First-principles data

Within a collision-limit estimate on r2SCAN-D4//PBE0-D3(BJ) with Lindemann falloff, the gas-phase reaction MoOF → MoF + O (remark: not checked against measurements) is found to have a log10 of the upper limit to the rate constant in s⁻¹ at 300 °C in 100 Pa of N2 of -47.4. An Os_{Zr} center in baddeleyite (O2Zr) (ground-state configuration in each charge state) was studied in DFT-r2SCAN (remark: the supercell may bias an open shell's anisotropy; not checked against measurements), where its algebraically smallest eigenvalue of Pij, the elastic dipole tensor, in the -1 charge state with EF at the valence-band edge (positive if the crystal expands) equals -5.9 eV, its intermediate principal value of the elastic dipole tensor (positive = expansive) for charge state -1, Fermi level at the VBM equals 0.4 eV and its largest elastic dipole eigenvalue at charge -1, Fermi energy at the valence-band maximum (positive if the lattice expands) equals 4.0 eV. Within harmonic transition-state theory on optB88-vdW//rev-vdW-DF2, the reaction dmbd* + O* → CH3C(CH2)C(CH2)CH2* + OH* on Ru(10-15) (dmbd: 2,3-dimethylbutadiene) (remark: the same calculation in rev-vdW-DF2 missed its lab check on barriers) is found to have a 200 °C forward rate constant per site at unit coverages, log10(k/s⁻¹) of -5.9, a 300 °C forward rate constant per site at unit coverages, log10(k/s⁻¹) of -2.6, a 400 °C forward rate constant per site at unit coverages, log10(k/s⁻¹) of -0.3 and a log10 of the backward rate constant in site⁻¹ s⁻¹ at 300 °C and unit coverages of -0.3. Within ωB97M-V//ωB97X-D3(BJ), the gas-phase dissociation RuEt(CO)2⁺ → RuEt(CO)⁺ (rearranged) + CO (remark: not checked against measurements; a ground state's spin is unsure) is found to have a dissociation energy D_0 of 1.69 eV. A Ga atom (bonded to 4 O; 3.29 Å from the defect) at interstitial H (charge +1; as a hydroxyl; nearest metals Ga at 2.3 Å, Zn at 2.4 Å, Ga at 3.3 Å, Zn at 3.3 Å and Zn at 3.4 Å) in amorphous In-Ga-Zn-O (In:Ga:Zn = 1:3:2) was studied in LAK on r2SCAN geometries (remark: such values missed their lab check; a learned potential made the glass), where its ⁷¹Ga C_Q equals -18.3 MHz. A P_{i} center in Ag in #225 was studied in DFT-r2SCAN, where its defect relaxation volume (216-site supercell) equals 29.1 Å^3, its d_min(defect–Ag) equals 2.38 angstrom and its Bader charge on the P point-defect atom equals -0.31 e. The reaction H2 → H* + H* (on the surface's metal atoms) on bare tetragonal W2N(001), of the β-Mo2N type (1.46 nm² cell, gas at 10 Pa) was studied in transition-state theory on rev-vdW-DF2//r2SCAN+rVV10 (remark: r2SCAN+rVV10 missed its lab check on barriers; its electronic state is in doubt; the slab has a lower form), where its common logarithm of the rate coefficient for the reverse process (per second) at 250 °C equals 8.7 and its log10 of the reactive sticking probability at 250 °C equals 0.0. gaseous Rh(MeCp)(cod) (name: (1,5-cyclooctadiene)(methylcyclopentadienyl)rhodium) was studied in binary-encounter-Bethe (BEB) theory on Hartree-Fock orbitals with an ωB97M-V threshold (remark: not checked against measurements; Hartree-Fock's electronic state may differ from DFT's), where its maximum total electron ionization cross section σ_max equals 38.1 Å² and its electron energy at the ionization cross section maximum equals 75 eV. Within PBEsol on rescaled r2SCAN geometries, a freestanding 1.82 nm (110) film of AlNi in #221 (9 layers of atoms, upper face decorated with ordered oxygen adatoms at an areal density of 8.6 nm⁻²) (remark: this method missed its lab check on elements' work functions) is found to have a WF (avg. of top and bottom faces) of 5.24 eV. Within DFT-r2SCAN, an Au_{Hf} center in m-HfO2 (net spin moment: 0 μB for charge -1, 1 μB for charge -2) (remark: such values missed their lab check) is found to have a ΔE_rel at q = -1, initial geometry q = -2 of 1.18 eV, a Huang–Rhys factor for lattice relaxation after the charge-state change -2 → -1, evaluated in charge state -1 of 26, a ħΩ (charge -1, -1/-2 configuration coordinate) of 40 meV, a ΔE_rel at q = -2, initial geometry q = -1 of 1.23 eV, a Huang–Rhys factor for lattice relaxation after the charge-state change -1 → -2, evaluated in charge state -2 of 29 and a ħΩ (charge -2, -1/-2 configuration coordinate) of 37 meV. Within DFT-r2SCAN, tetragonal (P42/nmc) Hf0.25Zr0.75O2 with uncompensated O vacancies on 1.56% of the O sites (zero external stress, random alloy modelled by one Zr24Hf8O63 SQS) (remark: not checked against measurements) is found to have an orientationally averaged ε∞ of 5.17. the gas-phase dissociative electron attachment e⁻ + HfCl(OEt) → Hf(OEt) + Cl⁻ was studied in ωB97M-V//ωB97X-D3(BJ) (remark: not checked against measurements; the spin-orbit correction may lower a closed shell slightly too much), where its thermochemical onset at 0 K equals 1.67 eV.